First-principles data

amorphous In-Ga-Zn oxide (In:Ga:Zn = 3:1:2), Ga atom (neighbours O at 1.85, 1.94, 1.97, 1.99 and 2.04 Å; nearest metal Ga at 2.84 Å; 4.25 Å from the defect) at an O vacancy with one H 3.6 Å away (charge 0; as H on metal; the missing O was bonded to 3 In and 1 Ga; the metals nearest to the vacant site are Zn at 1.7 Å, Ga at 1.8 Å, In at 2.5 Å, Zn at 2.9 Å and Zn at 3.5 Å) by r2SCAN (remark: not checked against measurements; a learned potential made the glass; this method's Ga and In couplings were 30 to 70% too small in two measured radicals; the isotropic part lacks core polarization; this form is never the stable one in HSE06) -> ⁶⁹Ga isotropic hyperfine coupling constant 51.9 MHz, principal value of A(⁶⁹Ga) with the smallest magnitude 50.0 MHz, principal value of A(⁶⁹Ga) with the second-largest magnitude 50.4 MHz, ⁶⁹Ga hyperfine coupling Azz (largest-magnitude principal value) 55.3 MHz
a-InGaZnO (In:Ga:Zn = 3:1:1), Ga atom (neighbours O at 1.89, 1.95, 2.04, 2.05, 2.08 and 2.22 Å; nearest metal Ga at 2.89 Å; 6.03 Å from the defect) at an O vacancy holding one H (charge 0; as H on metal; the missing O was bonded to 2 In and 2 Zn; nearest metals Zn at 1.9 Å, In at 2.3 Å, In at 2.3 Å, Zn at 2.5 Å and Zn at 3.1 Å) by r2SCAN (remark: not checked against measurements; a learned potential made the glass; it may ionize in a larger cell; this method's Ga and In couplings were 30 to 70% too small in two measured radicals; the isotropic part lacks core polarization; this form is never the stable one in HSE06) -> ⁶⁹Ga isotropic hyperfine coupling constant 159 MHz, principal value of A(⁶⁹Ga) with the smallest magnitude 156 MHz, principal value of A(⁶⁹Ga) with the second-largest magnitude 156 MHz, ⁶⁹Ga hyperfine coupling Azz (largest-magnitude principal value) 166 MHz
glassy Ga2O3, Ga atom (neighbours O at 1.85 and 1.88 Å; H at 1.71 Å; nearest metal Ga at 3.01 Å; 1.71 Å from the defect) with the most spin in its sphere at an O vacancy holding one H (charge 0; as H on metal; the missing O was bonded to 3 Ga; nearest metals Ga at 1.9 Å, Ga at 2.2 Å, Ga at 2.3 Å, Ga at 3.0 Å and Ga at 3.5 Å) by r2SCAN (remark: not checked against measurements; a learned potential made the glass; this method's Ga and In couplings were 30 to 70% too small in two measured radicals; the isotropic part lacks core polarization; this form is never the stable one in HSE06) -> ⁶⁹Ga isotropic hyperfine coupling constant 4263 MHz, principal value of A(⁶⁹Ga) with the smallest magnitude 4184 MHz, principal value of A(⁶⁹Ga) with the second-largest magnitude 4187 MHz, ⁶⁹Ga hyperfine coupling Azz (largest-magnitude principal value) 4419 MHz